Q: What does HSE06 give for neutral magnesium on the lanthanum site in MgLa2YO (space group P4/mmm, #123) (30-atom cell)?
A: The DOS within ~0.4 eV of E_F is 0.663 states/eV per atom.

Q: What does r2SCAN give for a neutral interstitial hydrogen atom in La2ZnGe (space group Fm-3m, #225) (32-atom cell)?
A: The DOS within ~0.4 eV of E_F is 0.632 states/eV per atom.

Task: estimate the r²SCAN+rVV10 result for N substituting for Se in Ti5Se4 (space group I4/m) (1 in 12).
Answer: DOS within ~0.4 eV of E_F 0.710 states/eV per atom

Q: What does SG4 give for neutral thallium on the calcium site in CaTl3 (space group Pm-3m, #221) (32-atom cell)?
A: The DOS within ~0.4 eV of E_F is 0.530 states/eV per atom.

Task: estimate the r2SCAN result for Nb3Mo13 (space group Pm-3m, #221) (remark: doubtful).
Answer: DOS within ~0.4 eV of E_F 0.456 states/eV per atom

Q: What does AM05 give for neutral strontium on the scandium site in Sr2ScZrO6 (space group P21/c, #14) (40-atom cell)?
A: The DOS within ~0.4 eV of E_F is 0.862 states/eV per atom.

Task: estimate the PBEsol result for the neutral gold vacancy (site 1 of 3) in NiAu5Cu6 (space group Cmmm, #65) (36-atom cell).
Answer: DOS within ~0.4 eV of E_F 0.368 states/eV per atom

Q: What does PBEsol+SOC give for VCoAs (space group Pnma, #62)?
A: The DOS within ~0.4 eV of E_F is 0.916 states/eV per atom, the largest atomic spin magnetic moment is 0.613 Bohr magnetons and the largest absolute orbital contribution to an atom's magnetic moment is 0.003 Bohr magnetons.

Q: What does WC give for MgYIr4 (space group F-43m, #216)?
A: The DOS within ~0.4 eV of E_F is 0.827 states/eV per atom.

Task: estimate the r²SCAN-L result for neutral rhodium on the magnesium site (site 2 of 2) in SrMg2Rh (space group R3m, #160) (32-atom cell).
Answer: DOS within ~0.4 eV of E_F 0.579 states/eV per atom

Q: What does HSE03 give for the neutral sulfur vacancy in AgS2 (space group Pa-3, #205) (24-atom cell)?
A: The DOS within ~0.4 eV of E_F is 0.409 states/eV per atom.

Task: estimate the r²SCAN+SOC result for titanium-site scandium in TiAgZn6 (space group P4/mmm, #123) (1 in 4).
Answer: DOS within ~0.4 eV of E_F 0.338 states/eV per atom